Calculated properties

With rVV10, we obtain for a selenium atom occupying a sulfur lattice site (site 2 of 4) in niobium molybdenum vanadium sulfide (Nb2MoVS8) (space group P-6m2) (1 out of 24) a ΔE_sub of 0.47 eV. With BEEF-vdW, we obtain for Ga substituting for In in Bi3InSe6 (space group Cmc21) (1 in 4) (remark: doubtful: it includes the strain energy of another functional's geometry) a ΔE_sub of -0.25 eV. Calculations on an aluminum atom occupying a gallium lattice site in intermetallic TiNb6Ga (space group Amm2) (1 out of 4) with DFT (PBEsol) yield a ΔE_sub of 0.15 eV. With HSE06 hybrid DFT, we obtain for a niobium atom occupying a titanium lattice site in L12 Al3Ti (space group Pm-3m) (1 out of 8) a ΔE_sub of 0.36 eV. Calculations on a carbon atom occupying a boron lattice site (6-fold site) in iron boride (FeB4) (space group Pnnm) (1 out of 32) with GAM (remark: doubtful: it includes the strain energy of another functional's geometry) yield a ΔE_sub of 2.45 eV. With vdW-DF2, we obtain for a lead atom occupying a cadmium lattice site in CdCu2GeTe4 (space group I-42m) (1 out of 5) (remark: doubtful: it includes the strain energy of another functional's geometry) a ΔE_sub of 0.36 eV. With r²SCAN+SOC, we obtain for a niobium atom occupying a hafnium lattice site (14-fold site) in hafnium cobalt phosphide (Hf6CoP2) (space group P31m) (1 out of 18) (remark: doubtful: it includes the strain energy of another functional's geometry) a ΔE_sub of 0.08 eV. Calculations on an antimony atom occupying a selenium lattice site in Cd2MgSSe2 (space group Imm2) (1 out of 10) with HSE06 hybrid DFT yield a ΔE_sub of 2.84 eV. Calculations on an indium atom occupying a silicon lattice site in magnesium nickel silicide (MgNi2Si2) (space group I4/mmm) (1 out of 10) with HSE06 hybrid DFT yield a ΔE_sub of 1.41 eV. Calculations on O substituting for C in Hf3NbCN2 (space group I4mm) (1 in 5) with SCAN+rVV10 (remark: doubtful: it includes the strain energy of another functional's geometry) yield a ΔE_sub of -2.82 eV. Calculations on a silver atom occupying a zinc lattice site in intermetallic Ca3Pt7Zn2 (space group C2/m) (1 out of 6) with HSE06 hybrid DFT (remark: doubtful: it includes the strain energy of another functional's geometry) yield a ΔE_sub of 1.36 eV. With r²SCAN+D3(BJ), we obtain for Sb substituting for S (site 1 of 6) in WVS3Se (space group P3m1) (1 in 18) a ΔE_sub of 3.02 eV. Calculations on a copper atom occupying a zinc lattice site (site 2 of 2) in cadmium mercury zinc selenide (CdHgZn2Se4) (space group P1) (1 out of 8) with optPBE-vdW (remark: doubtful: it includes the strain energy of another functional's geometry) yield a ΔE_sub of 1.49 eV. With r2SCAN meta-GGA, we obtain for Br substituting for Se (site 2 of 3) in Rb2Sb2SSe3 (space group P1) (1 in 12) a ΔE_sub of -0.38 eV. With DFT (PBEsol), we obtain for an aluminum atom occupying a zinc lattice site (next to 2 Ni and 7 Zn) in intermetallic NiZn6 (space group Cmcm) (1 out of 24) a ΔE_sub of -0.38 eV. Calculations on an yttrium atom occupying a potassium lattice site in potassium copper sulfide (KCu4S3) (space group P4/mmm) (1 out of 4) with DFT (PBEsol) yield a ΔE_sub of -1.12 eV. Calculations on a molybdenum atom occupying a tantalum lattice site in zirconium tantalum iridium silicide (ZrTaIr2Si2) (space group P21/m) (1 out of 4) with PET-OMat-S (machine-learned potential) yield a ΔE_sub of 0.75 eV. Calculations on Si substituting for Sb in InAl3P2Sb2 (space group Cmm2) (1 in 8) with PET-OMAD-S+D3(BJ) (machine-learned potential) yield a ΔE_sub of 0.74 eV. Calculations on a niobium atom occupying a vanadium lattice site (6-fold site) in vanadium molybdenum boride (V3Mo3B4) (space group C2) (1 out of 9) with rMS-RPBEl (remark: doubtful: it includes the strain energy of another functional's geometry) yield a ΔE_sub of 0.16 eV. Calculations on Si substituting for Ge (next to 2 Ge and 8 Hf) in Hf4MoGe3 (space group C2/c) (1 in 12) with DFT (PBEsol) yield a ΔE_sub of -0.39 eV. With HSE06 hybrid DFT, we obtain for a lithium atom occupying a gallium lattice site in silver gallium telluride (AgGaTe2) (space group I-42d) (1 out of 8) (remark: doubtful: it includes the strain energy of another functional's geometry) a ΔE_sub of 0.91 eV. Calculations on Zn substituting for Al in Mg2RhAl4Ge2 (space group C2/m) (1 in 16) with DFT (PBEsol) yield a ΔE_sub of 0.16 eV. Calculations on a zinc atom occupying a nickel lattice site in shandite Pb2Ni3S2 (1 out of 12) with MACE-MPA-0 (machine-learned potential) yield a ΔE_sub of 1.05 eV. With SevenNet-l3i5 (machine-learned potential), we obtain for a chlorine atom occupying a selenium lattice site in AgYSSe (space group P21) (1 out of 8) a ΔE_sub of -0.58 eV. Calculations on a cadmium atom occupying a palladium lattice site (12-fold site) in strontium palladium phosphide (SrPd3P) (space group C2/m) (1 out of 18) with r²SCAN+SOC (remark: doubtful: it includes the strain energy of another functional's geometry) yield a ΔE_sub of 0.75 eV. Calculations on a lead atom occupying an arsenic lattice site in barium rhodium gallium arsenide (BaRh2GaAs) (space group I4mm) (1 out of 5) with PET-OMat-S (machine-learned potential) yield a ΔE_sub of 1.50 eV. With DFT (PBEsol), we obtain for a lanthanum atom occupying an yttrium lattice site (site 1 of 3) in yttrium scandium indium nitride (Y3Sc2In2N7) (space group R3m) (1 out of 9) a ΔE_sub of 1.46 eV. Calculations on Hg substituting for Zn in Ag2ZnSiS4 (space group Pc) (1 in 4) with DFT-LDA (remark: doubtful: it includes the strain energy of another functional's geometry) yield a ΔE_sub of 1.31 eV. With r²SCAN+SOC, we obtain for Ga substituting for Pt (site 1 of 3) in PtPdSi (space group Pm) (1 in 12) (remark: doubtful: it includes the strain energy of another functional's geometry) a ΔE_sub of 2.04 eV. With r2SCAN meta-GGA, we obtain for a zinc atom occupying a magnesium lattice site in ordered Mg0.5Cd0.5S (space group P-4m2) (1 out of 8) a ΔE_sub of 1.42 eV. Calculations on a strontium atom occupying a barium lattice site in barium platinum arsenide (Ba2Pt8As) (space group Cm) (1 out of 6) with HSE06 hybrid DFT yield a ΔE_sub of -0.12 eV. Calculations on Al substituting for Si in Cs2SiH6 (space group Fm-3m) (1 in 8) with DFT (PBEsol) yield a ΔE_sub of 1.97 eV.